Calculated properties

At the DFT-r2SCAN level, tetragonal Pd2Cu8AgAu13 (P4mm) shows a net magnetization of 0.00 μB per atom.

According to r2SCAN+D4, monoclinic VO2(OH)·H2O (Pc) has a net magnetization of 0.00 μB per atom.

According to DFT-r2SCAN, Al3(CN2)3N (R3) has a net magnetization of 0.00 μB per atom.

At the r2SCAN+U level, triclinic GeV2O6 (P-1) (remark: the magnetic order is undecided) shows a net magnetization of 0.22 μB per atom.

At the SCAN level, monoclinic Cs2Cd2O3 (P21/c) shows a net magnetization of 0.00 μB per atom.

According to DFT-r2SCAN, rhombohedral La2SnSe (R-3m) has a net magnetization of 0.00 μB per atom.

According to DFT-r2SCAN, KCa2Ni2Os4P6 (I4/mmm) has a net magnetization of 0.00 μB per atom.

At the r2SCAN+rVV10 level, rhombohedral Ba2CaLa5Ga12 (R-3m) shows a net magnetization of 0.00 μB per atom.

According to DFT-r2SCAN, monoclinic Bi2Cu4O5 (C2) has a net magnetization of 0.00 μB per atom.

According to DFT-r2SCAN, orthorhombic Pt3Cu2Ga2 (Ibam) has a net magnetization of 0.00 μB per atom.

According to r2SCAN+rVV10, cubic Cd4Al6Te13 (I-43m) has a net magnetization of 0.00 μB per atom.

According to DFT-r2SCAN, BiTaO5 (P-1) has a net magnetization of 0.00 μB per atom.